First-principles data

Q: What does MACE-MPA-0+D3(BJ) (machine-learned potential) give for WZ AlAs (+1.5% (0001) biaxial strain)?
A: The energy relative to the unstrained structure is 5.330 meV/atom and the mean in-plane stress σ∥ (positive = tensile) is 2.447 GPa.

Q: What does PBE+U give for orthorhombic EuRu2C2 in Fddd, no. 70?
A: The heat of formation is -0.01 eV/atom.